Simulation summary

K2PO3F(001) (Pnma, No. 62), outermost layer O (out of OF), subsurface F (out of OF), K, P, 2 O, K, K, 2 O, P, K, OF, OF and K / r2SCAN / Δz of surface O (positive away from the slab center) -1.14 Å
Ge2Se3(01-15) (R-3m, No. 166), outermost layer half a layer of Ge2Se, subsurface Se / r2SCAN+rVV10 / Δz of surface Se (positive away from the slab center) 0.51 Å